Computed values

[r²SCAN] NiBiTe (P3m1), (11-20) surface, 12.0 Å film: density of states within about 0.2 eV of the Fermi energy = 0.381 states/eV per atom
[DFT-LDA] trigonal C2P2TiV3 (P3m1), neutral interstitial N, relative to the pure elements, supercell of 32 atoms (remark: doubtful: it includes the strain energy of another functional's geometry): formation energy E_f = 1.14 eV
[HSE] rhombohedral MgOY3 (R-3m), Ca substitutional on Mg, 1-in-7 replacement: density of states within about 0.4 eV of the Fermi energy = 0.570 states/eV per atom
[GGA-PBEsol] Mg2PbS3, (11-20)-oriented film, thickness ≈ 8 Å, indices referred to the ordered cell, Sn substituted for the outermost Pb: E_vac − E_VBM = 5.04 eV